- monoclinic K₂LiTl₃Cl₆ (C2/m): r²SCAN+SOC valence-band spin splitting 0.00 meV, valence-band spin-splitting coefficient α 0.00 eV Å, CB spin splitting 0.00 meV, spin-splitting coefficient α for conduction electrons 0.00 eV Å
- monoclinic LiAs (P2₁/c): HSE06 calculated energy band gap 0.99 eV
- YAg2Al2 (P4/nmm): r²SCAN N_4d(EF) of Y in states/(eV·Y atom) 0.93, N_4d(EF) of Ag in states/(eV·Ag atom) 0.071, N_3p(EF) of Al in states/(eV·Al atom) 0.46
- TaNiB2 (Pnma): r²SCAN bulk modulus B 302 GPa